Computed values

DD-RSH-CAM gives an oxygen atom occupying a phosphorus lattice site (O_P) in zinc-blende gallium monophosphide (F4̄3m, #216) (remark: this method missed its lab check) a highest stable charge state of 1 e and a lowest charge state that is stable of -1 e.
r²SCAN with HSE06 band edges gives interstitial H in rhombohedral BaTiO3 (R3m) (remark: a lower state may be missing; a further charge may be stable; not checked against measurements) a highest stable charge state of 1 e and a lowest charge state that is stable of 0.00 e.
HSE06 gives a single chlorine atom adsorbed on a suspended GaSe monolayer a most positive stable charge state of 1 e and a stable charge state, min. of -1 e.
r²SCAN with HSE06 band edges predicts that a substitutional indium dopant (In_C) in cubic diamond (carbon) (remark: a charge may not be stable; this method missed its lab check) has a highest stable charge state of 2 e.
r²SCAN with HSE06 band edges gives a gadolinium atom occupying a silicon lattice site (Gd_Si) in 3C-carborundum (remark: a further charge may be stable; this method missed its lab check) a highest stable charge state of 0.00 e and a lowest charge state that is stable of -1 e.
r²SCAN+rVV10 with HSE06 band edges predicts that interstitial carbon (Cᵢ) in gamma-indium(II) selenide (remark: a further charge may be stable; a lower state may be missing; a charge may not be stable) has a highest stable charge state of 1 e and a lowest charge state that is stable of 0.00 e.
DD-RSH-CAM gives a carbon atom occupying a cadmium lattice site (C_Cd) in greenockite (cadmium monosulfide) (remark: a further charge may be stable) a highest stable charge state of 2 e and a lowest charge state that is stable of 0.00 e.
HSE06 gives a copper atom occupying a silicon lattice site (Cu_Si) in zinc-blende Ge₀.₅Si₀.₅ (remark: a lower state may be missing; a charge may not be stable; a further charge may be stable; this method missed its lab check) a highest stable charge state of 1 e.
HSE06 gives interstitial magnesium (Mgᵢ) in zinc-blende indium monoarsenide (F4̄3m, #216) (remark: a further charge may be stable; a lower state may be missing; this method missed its lab check) a highest stable charge state of 2 e and a lowest charge state that is stable of 0.00 e.
HSE06 predicts that an iron atom occupying a strontium lattice site (Fe_Sr) in cubic perovskite strontium titanium trioxide (remark: this method missed its lab check) has a highest stable charge state of 2 e and a lowest charge state that is stable of 0.00 e.
DD-RSH-CAM predicts that interstitial titanium (Tiᵢ) in elemental silicon-I (remark: a lower state may be missing; a charge may not be stable; this method missed its lab check) has a highest stable charge state of 2 e.
r²SCAN with HSE06 band edges gives an iridium atom occupying a silicon lattice site (Ir_Si) in β-trisilicon tetranitride (remark: a charge may not be stable; the carriers may be the host's own) a highest stable charge state of 2 e.